{"compound": "Pt9 Ti2 Zn1", "space_group": "P4/mmm, No. 123", "system": "neutral missing Ti atom (v_Ti), calculated in a cell of 24 atoms", "method": "PBEsol", "mean density of states in a window of roughly ±0.4 eV centred on EF [states/eV per atom]": 0.687}